Calculated properties

According to B2GP-PLYP-D3(BJ)//ωB97X-D3(BJ), the gas-phase dissociation GaMe2(OMe) → GaMe(OMe) + CH3 (remark: not checked against measurements) has a bond dissociation energy at 0 K of 3.12 eV.